crystal, space group, system, method, workfunction [eV]
CaNi₂P₄, "Fddd, No. 70", "(0 1 0) facet, thickness t = 4.6 Å", r2SCAN+rVV10, 4.13
Mo₂V, -, "(010) surface slab, film thickness ~11 Å, {110}-oriented with respect to the parent cubic axes, Cr in place of the outermost V", hybrid DFT (HSE06), 4.52